Calculated properties

Q: What does transition-state theory on RPBE//r2SCAN+rVV10 give for the etch step (*O)3Si(OH) + HF(g) + HF(g) → (*O)3SiF + HF(g) + H2O(g) (HF replacing OH, with a second HF as the proton's relay) on OH-terminated α-cristobalite SiO2(101) (4.9 single silanols/nm²) (1.63 nm² surface cell) (remark: r2SCAN+rVV10 missed its lab check on barriers; the products lie above the transition state)?
A: The log10 of the rate constant of crossing the barrier in s⁻¹ (from the adsorbed state, 25 °C) is -6.3, the log10 of the rate constant of crossing the barrier in s⁻¹ (from the adsorbed state, 250 °C) is 1.3 and the log10 of the rate constant of crossing the barrier in s⁻¹ (from the adsorbed state, 600 °C) is 5.3.

Q: What does transition-state theory on rev-vdW-DF2//r2SCAN+rVV10 give for the reaction AsH3(g) → AsH2* + H* (dissociative adsorption) at the two atoms of one dimer (bare Si and bare Si) on clean Si(001)-2×1, calculated in a cell of four dimers (1.18 nm² cell) (remark: r2SCAN+rVV10 missed its lab check on barriers)?
A: The log10 of the rate constant of crossing the barrier in s⁻¹ (from the adsorbed state, 800 °C) is 10.3 and the log10 of the rate constant of crossing the barrier in s⁻¹ (from the adsorbed state, 1000 °C) is 10.7.

Q: What does transition-state theory on RPBE//r2SCAN+rVV10 give for the reaction Cl* + H* → HCl(g) (recombinative desorption) at the two atoms of one dimer (Ge-Cl and Ge-H) on H-terminated Si0.5Ge0.5(001)-(2×1) apart from the reaction site, pseudomorphically strained to Si (−2.0%) (2.36 nm² surface cell) (remark: r2SCAN+rVV10 missed its lab check on barriers; one random arrangement of the alloy; the products lie above the transition state)?
A: The log10 of the rate constant of crossing the barrier in s⁻¹ (400 °C) is 1.9, the log10 of the rate constant of crossing the barrier in s⁻¹ (600 °C) is 4.5, the log10 of the rate constant of crossing the barrier in s⁻¹ (800 °C) is 6.1 and the log10 of the rate constant of crossing the barrier in s⁻¹ (1000 °C) is 7.3.